First-principles data

According to DFT (LDA), GaHgLa (P6_3/mmc) has an E_f of -0.6 eV atom⁻¹.

According to DFT-PBEsol, AmCl2 (P2_1/c) has an E_f of -2.2 eV atom⁻¹.

According to PET-OMAD-S (machine-learned potential), Zn3Zr2Hf (I4/mmm) has an E_f of -0.3 eV atom⁻¹.

At the DFT-HSE06 level, PtZr3S6Se2 (P3m1) (remark: doubtful: it includes the strain energy of another functional's geometry) shows an E_f of -1.4 eV atom⁻¹.